r2SCAN meta-GGA predicts that Fe₃VSe₄ (space group P-4, tetragonal) has a ΔE to next VB (same spin) of 0.07 eV.